| compound | space group | functional | remark | energy of mixing from SrSnBr4 and SrPbBr4 in the P2/m structure [meV/atom] |
|---|---|---|---|---|
| Sr2SnPbBr8 | #12 | r²SCAN | doubtful: it includes the strain energy of another functional's geometry | 0.078 |